Simulation summary

NiAs-type MgTe; PBEsol; lowest zone-centre optic mode frequency (negative when imaginary) 94.09 cm-1; mean electronic dielectric constant ε∞ 9.041; long-wavelength refractive index n∞ averaged over polarisation directions 3.007; birefringence (ne − no) 0.031
Ga1 In1 Te2 (P3m1, #156), (0001) biaxial strain, ε = +1.2%; rVV10; lowest zone-centre optic mode frequency (negative when imaginary) 18.52 cm-1
Al1 N3 P1 Sb3 (P3m1, #156), constrained to the In3AlN3P lattice; SevenNet-0 (machine-learned potential); lowest zone-centre optic mode frequency (negative when imaginary) -50.55 cm-1
half-Heusler YPdSb; r2SCAN; lowest zone-centre optic mode frequency (negative when imaginary) 142.1 cm-1
Cd1 F4 Rb2 (I4/mmm, #139), (001) biaxial strain, ε = -0.8%; PBEsol; lowest zone-centre optic mode frequency (negative when imaginary) 51.72 cm-1; mean electronic dielectric constant ε∞ 2.303; long-wavelength refractive index n∞ averaged over polarisation directions 1.518; birefringence (ne − no) -0.005
In2 Mg1 Se6 Zn2 (P1, #1), +2% biaxial (100) strain at constant perpendicular cell length; PBEsol; lowest zone-centre optic mode frequency (negative when imaginary) 44.98 cm-1
Cl6 Na2 Pb1 Sn1 (R3, #146), uniaxially strained by -3% along [0001], zero transverse strain; r2SCAN; lowest zone-centre optic mode frequency (negative when imaginary) 53.75 cm-1; mean electronic dielectric constant ε∞ 3.449; long-wavelength refractive index n∞ averaged over polarisation directions 1.857; birefringence (ne − no) -0.019
B2 MnPd (Pm-3m, #221), under +3.6% shear between [110] and [001]; r2SCAN (remark: not the ground state); lowest zone-centre optic mode frequency (negative when imaginary) 189.6 cm-1
C54 TiGe2; optB88-vdW; lowest zone-centre optic mode frequency (negative when imaginary) 64.62 cm-1
Cd1 Hg1 Mg2 Te4 (P3m1, #156); PBEsol; lowest zone-centre optic mode frequency (negative when imaginary) 21.00 cm-1
Ca1 La2 O6 Ti1 (R3, #146); r2SCAN (remark: doubtful); lowest zone-centre optic mode frequency (negative when imaginary) 51.58 cm-1; mean electronic dielectric constant ε∞ 4.741; long-wavelength refractive index n∞ averaged over polarisation directions 2.178; birefringence (ne − no) -0.054
Al1 Ga3 P4 (P3m1, #156); PBEsol; lowest zone-centre optic mode frequency (negative when imaginary) 62.93 cm-1; lattice thermal conductivity at 300 K, averaged over x, y and z 57.90 W/mK; lattice thermal conductivity perpendicular to the c axis at 300 K 64.07 W/mK; Tr(κL)/3 at 300 K with zero isotopic mass variance 60.15 W/mK
Ge1 Hf1 Ru2 (P4/mmm, #123); r2SCAN; lowest zone-centre optic mode frequency (negative when imaginary) 106.6 cm-1; αV/3 (300 K) 7.914 ppm/K; Grüneisen γ(300 K) 2.094
Ag1 F5 O1 Rb2 Zr1 (I4mm, #107); SevenNet-l3i5 (machine-learned potential); lowest zone-centre optic mode frequency (negative when imaginary) -71.95 cm-1
CoSi2 (I4/mcm), at 6 GPa; PET-OMAD-S (machine-learned potential); lowest zone-centre optic mode frequency (negative when imaginary) 183.2 cm-1
L21 NbRu2Al; vdW-DF3-opt1; lowest zone-centre optic mode frequency (negative when imaginary) 199.1 cm-1